First-principles data

[RPA@r²SCAN] TaRh (P4/mmm): heat of formation = -0.47 eV atom⁻¹
[PET-OMat-S (machine-learned potential)] AlIn6N7 (R3m, no. 160): heat of formation = -0.12 eV atom⁻¹
[r²SCAN+SOC] CdYCsBr6 (P312, no. 149): heat of formation = -1.91 eV atom⁻¹
[PET-MAD-S 1.6 (machine-learned potential)] TiHf2N2 (R3m, no. 160): heat of formation = -1.49 eV atom⁻¹
[HSE06 hybrid DFT] TlGeSbCl6 (P312, no. 149): heat of formation = -0.88 eV atom⁻¹
[PET-MAD-S 1.6+D3(BJ) (machine-learned potential)] alpha-As2Te3 (C2/m): heat of formation = -0.02 eV atom⁻¹ [observed: formation enthalpy -37.7 kJ/mol (monoclinic, 298.15 K)]
[rVV10] HfTiPtSe6 (P3m1): heat of formation = -0.89 eV atom⁻¹
[HSE06 hybrid DFT] C2SiGe3 (Cm, no. 8) (remark: doubtful: it includes the strain energy of another functional's geometry): heat of formation = 0.47 eV atom⁻¹